| Crystal | Space group | System | Functional | Remark | Highest Γ-point phonon frequency [cm⁻¹] |
|---|---|---|---|---|---|
| GaAlNAs | P3m1 | on the lattice of GaAlNP | DFT (r2SCAN) | doubtful: differences from other cells or methods may come from unequal k-meshes, smearings or other settings; without LO-TO splitting | 722 |